At the r²SCAN+D3(BJ)-ATM level, W$_{2}$Mo$_{3}$S$_{4}$Se$_{6}$ (No. 8) shows a directionally averaged hole effective mass (harmonic mean) of 0.813 m_e. At the SCAN level, strontium thioaluminate (No. 97) shows a directionally averaged hole effective mass (harmonic mean) of 1.378 m_e. At the HSE03 level, Se3S5 (P1) (remark: doubtful) shows a directionally averaged hole effective mass (harmonic mean) of 0.872 m_e. At the OFR2 level, K$_{2}$SrCd$_{2}$O$_{4}$ (No. 12) (remark: doubtful) shows a directionally averaged hole effective mass (harmonic mean) of 1.689 m_e.